{"compound": "elemental bromine (Br)", "space_group": "R-3m", "method": "HSE06+D3", "theoretical smallest valence-to-conduction band gap at the same k-point [eV]": 2.183}
{"compound": "ZrNi2Si2", "space_group": "I4/mmm", "system": "at 10 GPa", "method": "HSE06", "N(E) within ~0.2 eV of E_F [states/eV per atom]": 0.358}
{"compound": "In2SbBi", "space_group": "P-4m2", "method": "PBEsol", "ΔE_f [eV atom⁻¹]": 0.0}
{"compound": "In3Pd2Rh", "space_group": "P4/mmm", "method": "r2SCAN", "ΔE_f [eV atom⁻¹]": -0.5}
{"compound": "Sc2S", "space_group": "P4/nmm", "system": "+1.5% biaxial strain in the (100) plane", "method": "PBEsol", "frequency of the lowest Γ-point optical mode (negative values denote imaginary frequencies) [cm-1]": 90.82}
{"compound": "TiSiO4", "space_group": "Pmc21", "method": "MACE-MPA-0+D3(BJ) (machine-learned potential)", "cell volume per atom [A^3/atom]": 13}
{"compound": "SnZnCu2S2Te2", "space_group": "Fmm2", "method": "PBEsol", "remark": "without LO-TO splitting", "maximum zone-center phonon frequency (no LO-TO splitting) [cm-1]": 281}
{"compound": "Cd4BeSSe4", "space_group": "Imm2", "method": "HSE06", "remark": "doubtful: it includes the strain energy of another functional's geometry", "ΔE_f [eV atom⁻¹]": -0.7}
{"compound": "1T-tin(IV) selenide", "system": "+4.5% shear strain between [11-20] and [1-100]", "method": "optB88-vdW", "strain energy E_s [meV per atom]": 5.861, "shear component of the stress tensor [GPa]": 1.526}
{"compound": "ordered Ti5Al0.5Ga0.5", "space_group": "C2/m", "method": "WC", "remark": "doubtful: it includes the strain energy of another functional's geometry", "ΔE_f [eV atom⁻¹]": -0.2}
{"compound": "Ga3Tl2P3S3", "space_group": "Pm", "method": "PBEsol", "frequency of the lowest Γ-point optical mode (negative values denote imaginary frequencies) [cm-1]": 27.83}
{"compound": "Y2SeS2", "space_group": "C2/c", "method": "PET-OMat-S (machine-learned potential)", "transverse elastic wave velocity in the polycrystal [km/s]": 2.755, "Debye temperature from elastic constants [K]": 302.4}
{"compound": "Ti4IrAg", "space_group": "P4/mmm", "system": "at 2 GPa", "method": "r²SCAN+SOC", "theoretical energy band gap [eV]": 0.0}
{"compound": "Hf2CO", "space_group": "I41/amd", "method": "r2SCAN", "cell volume per atom [A^3/atom]": 12}
{"compound": "NbCoO3", "space_group": "R-3", "method": "PBEsol", "remark": "not the ground state; without LO-TO splitting", "maximum zone-center phonon frequency (no LO-TO splitting) [cm-1]": 555}
{"compound": "Sn3SSe2Te3", "space_group": "P3m1", "method": "rVV10", "remark": "doubtful", "c-axis lattice parameter [Å]": 17.29}
{"compound": "ZrSbSe", "space_group": "Immm", "method": "MACE-MPA-0 (machine-learned potential)", "remark": "without LO-TO splitting", "maximum zone-center phonon frequency (no LO-TO splitting) [cm-1]": 218}
{"compound": "RhMo2S2Se4", "space_group": "P3m1", "method": "HSE06", "N(E) within ~0.2 eV of E_F [states/eV per atom]": 0.160}
{"compound": "indium(III) nitride (InN)", "space_group": "F-43m", "method": "r2SCAN", "unit cell dimension a [Å]": 5.004, "crystallographic density D_x [g/cm^3]": 6.829, "nearest-neighbor distance averaged over all atoms [Å]": 2.167, "average bond length from In to its 4 closest atoms [Å]": 2.167, "experimental value": "a = 4.98 Å (3C, 298 K), density = 6.97 g/cm³ (cubic, X-ray)"}
{"compound": "Zr4O2SbS", "space_group": "P-6m2", "method": "SevenNet-0 (machine-learned potential)", "bulk modulus B [GPa]": 145}
{"compound": "V2CP2", "space_group": "C2/m", "method": "LDA (VWN)", "N(E) within ~0.4 eV of E_F [states/eV per atom]": 0.466}
{"compound": "SnGe", "space_group": "P3m1", "system": "+1.5% biaxial strain in the (11-20) plane", "method": "AM05", "cell volume per atom [A^3/atom]": 30}
{"compound": "Y2Ag", "space_group": "I4/mcm", "method": "HSE06", "cell volume per atom [A^3/atom]": 28}
{"compound": "Ge", "space_group": "R-3m", "method": "PBEsol", "remark": "doubtful", "N(E) within ~0.4 eV of E_F [states/eV per atom]": 0.527, "highest zone-center phonon frequency of the computed cell [cm-1]": 180.8}